R-3m B(10-11) on P-3m1 SnSe2(0001) was studied in r2SCAN+rVV10, where its work of separation W_sep equals 1.53 J/m² and its interface dipole barrier equals 0.32 eV.